HSE06-D3(BJ)//r2SCAN+rVV10 with a CCSD(T) cluster correction predicts that the etch step (*Si)(*SiF)2SiF + F2(g) → (*Si)(*SiF)SiF2 + *SiF2 (F2 breaking the Si-Si chain bond) on F-Si(110) surface with each top Si atom singly terminated (1.25 nm² cell) (remark: r2SCAN+rVV10 missed its lab check on barriers; a lower path may exist; for an etchant aimed at that atom, though a free one may go elsewhere; the molecule's second half may instead land elsewhere or escape) has an E_a,rev of 7.30 eV.
r2SCAN+rVV10 predicts that the etch step (*O)2SiF2 + HF(g) + H2O(g) → (*O)SiF3 + *OH + H2O(g) (HF breaking the Si-O back bond, with H2O as the proton's relay; once the site has reacted with 1 HF) on amorphous SiO₂ with 4.1 × 10¹⁴ F atoms/cm² (at the Si that starts bonded to F at 1.56, F at 1.57, O at 1.60 and O at 1.60 Å, whose 1.60 Å bond breaks, 1.45 nm² cell) (remark: this method missed its lab check on barriers; a barrierless path may exist; a higher saddle may lie on the way; one patch of a glass that a learned potential made; one site of one small amorphous model; the saddle covers only a later part of the step; the saddle covers only part of the step; the surface is metastable, as it has a lower form) has a reverse barrier height measured from the adsorbed product state of 0.36 eV.